Q: What does r2SCAN ΔSCF on r2SCAN+rVV10 geometries give for a C atom (bonded to 2 C and N) of intact adsorbed aniline on bare (10-10) face of GaN (coverage = 1.01/nm2) (remark: not checked against measurements; less sure, as electrons probably drifted into a level that the hole pulls down)?
A: The C 1s binding energy minus that of C attached to N and 2 C in gas-phase C₆H₅NH₂ is 0.07 eV and the final-state (screening) part of the C 1s shift (relative to C bonded to N and 2 C in gaseous aniline) is -1.65 eV.

Task: estimate the r2SCAN+rVV10 + harmonic transition-state theory result for V_O near the interface of amorphous HfO2 deposited on monolayer WS2 (1.1 Å into the amorphous HfO2 from interface 1, total charge +2, reaction: H in the O vacancy + H on a nearby anion → the vacancy + H2) (remark: one path at one site in one model; may include a change elsewhere in the stack; the reactants have a lower arrangement; only H's modes are counted; no tunnelling; not checked against measurements).
Answer: factor by which the forward reaction is faster with hydrogen than with deuterium at 125 °C 3.2 and factor by which the forward reaction is faster with hydrogen than with deuterium at 400 °C 2.2

Q: What does r2SCAN+rVV10 give for the reaction MoO2Cl2 → MoO2Cl* + Cl* at a full inhibitor layer of CF3COOH (bound by CF3COOH → C2O2F3* + ½ H2; 5.6 per nm²) on bare (100) face of TiN (cell footprint 1.78 nm²) (remark: its electronic state is in doubt)?
A: The Mo–Cl distance of the forming or breaking bond in the activated complex is 3.65 Å and the Cl–Ti distance of the forming or breaking bond in the activated complex is 2.38 Å.

Q: What does LAK on r2SCAN geometries give for an O atom (neighbours In at 2.15 Å (which has 5 O), In at 2.25 Å (6 O), In at 2.30 Å (5 O), In at 2.44 Å (6 O); 2.31 Å from the defect) at interstitial H (charge -1; as H on metal; nearest metals In at 1.7 Å, In at 1.9 Å, In at 2.7 Å, In at 2.8 Å and In at 3.4 Å) in amorphous In-Zn oxide (In:Zn = 1:1) (remark: such values missed their lab check; a learned potential made the glass; usually not the lowest form at this charge)?
A: The ¹⁷O C_Q is 2.34 MHz and the ηQ is 0.36.

Q: What does transition-state theory on r2SCAN+rVV10 give for the reaction IMe → C5H7N2* + H* (by C-H scission; IMe = 1,3-dimethylimidazol-2-ylidene) on clean Mo(110) (in-plane cell area 1.12 nm², pressure of the gas 10 Pa) (remark: this method missed its lab check on sticking probabilities)?
A: The Arrhenius activation energy of the surface reaction starting from the adsorbed state at 250 °C is 0.81 eV, the log10 A (s⁻¹), reaction from the adsorbed state, 250 °C is 12.8, the lg(k/s⁻¹) for the reaction starting from the adsorbed state, 250 °C is 5.0, the log kb (base 10, backward reaction, s⁻¹) at 250 °C is -0.1 and the log10 of the reactive sticking probability at 250 °C is 0.0.

Task: estimate the rev-vdW-DF2 result for the band of the antisymmetric C-H stretch of CH2 bonded to C and N (2 modes per cell) at the reacting site after the step Ge-H* + Hf(NEtMe)4 → Ge-Hf(NEtMe)3* + HNEtMe on (2×1)-reconstructed Ge(100) surface with each dimer atom capped by a single H (cell covering 1.3 square nanometres) (remark: the product may have lower forms).
Answer: harmonic freq. (intensity-weighted avg.) 2864 cm^-1

Task: estimate the r2SCAN+rVV10 result for the reaction Zr(hfac)3* + F* → Zr vacancy + ZrF(hfac)3(g) at a top Zr atom (originally bonded to already come out onto the surface, 6.4 Å from its site, and has 6 F) on surface-fluorinated monoclinic ZrO2(-111) (F coverage: 18.0 atoms/nm²) (on a reconstructed surface, cell area 1.33 nm²) (remark: not checked against measurements; crowded by its periodic images; the surface has many rebuilt forms, and lower ones may exist; the surface is metastable, as it has a lower form).
Answer: energy change on desorption of the etch product 3.26 eV

Q: What does ωB97M-V/SMD//B3LYP-D4 with no outer waters give for aqueous [TiF3(H2O)3]⁺ (distorted octahedral, singlet)?
A: The WBI(Ti–F) is 0.88, the smallest Ti–O(water) Wiberg bond index (WBI) is 0.34 and the largest Ti–water Wiberg bond order is 0.36.